r2SCAN + spin-orbit coupling gives C7H6ClN5 (#14) a valence spin splitting of 0.00 meV, a valence spin splitting coefficient α of 0.00 eV Å, a conduction spin splitting of 0.00 meV and a conduction spin splitting coefficient α of 0.00 eV Å.

r2SCAN + spin-orbit coupling predicts that Bi4O3(BO3)2 (P21/c) has a valence spin splitting of 0.00 meV, a valence spin splitting coefficient α of 0.00 eV Å, a conduction spin splitting of 0.00 meV and a conduction spin splitting coefficient α of 0.00 eV Å.

r2SCAN + spin-orbit coupling gives SrGa2Ge2O8 (#14) a valence spin splitting of 0.00 meV, a valence spin splitting coefficient α of 0.00 eV Å, a conduction spin splitting of 0.00 meV and a conduction spin splitting coefficient α of 0.00 eV Å.

r2SCAN + spin-orbit coupling gives Ba4CePd3O12 (#12) a valence spin splitting of 0.00 meV, a valence spin splitting coefficient α of 0.00 eV Å, a conduction spin splitting of 0.00 meV and a conduction spin splitting coefficient α of 0.00 eV Å.

r2SCAN + spin-orbit coupling gives Th2H2TeS2 (#166) a valence spin splitting of 0.00 meV, a valence spin splitting coefficient α of 0.00 eV Å, a conduction spin splitting of 0.00 meV and a conduction spin splitting coefficient α of 0.00 eV Å.

r2SCAN + spin-orbit coupling predicts that KNaGa2I4 (#10) has a valence spin splitting of 0.00 meV, a valence spin splitting coefficient α of 0.00 eV Å, a conduction spin splitting of 0.00 meV and a conduction spin splitting coefficient α of 0.00 eV Å.

r2SCAN + spin-orbit coupling gives Y2OI3 (#12) a valence spin splitting of 0.00 meV, a valence spin splitting coefficient α of 0.00 eV Å, a conduction spin splitting of 0.00 meV and a conduction spin splitting coefficient α of 0.00 eV Å.

r2SCAN + spin-orbit coupling predicts that TlLa2SbO7 (#74) has a valence spin splitting of 0.00 meV, a valence spin splitting coefficient α of 0.00 eV Å, a conduction spin splitting of 0.00 meV and a conduction spin splitting coefficient α of 0.00 eV Å.